{"formula": "SnGeC", "sg": "Imm2", "xc": "PBEsol", "density of states within about 0.2 eV of the Fermi level [states/eV per atom]": 0.318}